Computed values

Ti(CH3)2Cp2 adsorbed on Si/Ti-terminated C54-TiSi2(131) (axes a < b < c) by optB88-vdW//rev-vdW-DF2 (remark: the same calculation in rev-vdW-DF2 missed its lab check on binding energies) -> harmonic ΔG_ads at 200 °C, 10 Pa -0.56 eV, harmonic ΔG_ads at 300 °C, 10 Pa -0.27 eV, harmonic ΔG_ads at 400 °C, 10 Pa 0.01 eV